Ba<sub>2</sub>MgTeO<sub>6</sub> (space group C2/m, #12), on the lattice of Sr2MgTeO6 | HSE06 hybrid DFT | calculated band gap: 4.69 eV
Ga<sub>2</sub>AlSbAs<sub>2</sub> (space group C222, #21) | HSE06 hybrid DFT | density of states within about 0.4 eV of the Fermi level: 0.290 states/eV per atom